| compound | space group | theory | result |
|---|---|---|---|
| CsRbTlBr₃ | P2₁/m, #11 | r2SCAN+rVV10 | number of 6p electrons per thallium atom in filled states 0.8; number of 4p electrons per bromine atom in filled states 5.6; occupied Br 4p band center relative to the valence band maximum -1.17 eV |
| CsNa₃P₄O₁₂·4H₂O | Imm2, #44 | r2SCAN | number of 5p electrons per cesium atom in filled states 6.0; occupied Cs 5p band center relative to the valence band maximum -5.53 eV; number of 1s electrons per hydrogen atom in filled states 0.4; occupied H 1s band center relative to the valence band maximum -5.94 eV; number of 3p electrons per phosphorus atom in filled states 1.2; occupied P 3p band center relative to the valence band maximum -5.22 eV |
| K₂BaCeS₄ | Imma, #74 | r2SCAN+rVV10 | number of 3p electrons per potassium atom in filled states 6.0; occupied K 3p band center relative to the valence band maximum -12.80 eV; number of 5p electrons per barium atom in filled states 6.0; occupied Ba 5p band center relative to the valence band maximum -11.41 eV; number of 5d electrons per cerium atom in filled states 2.1; number of 4f electrons per cerium atom in filled states 1.0 |
| SrAl₂TeO₆ | C2/c, #15 | r2SCAN | number of 2p electrons per oxygen atom in filled states 5.2; occupied O 2p band center relative to the valence band maximum -2.77 eV |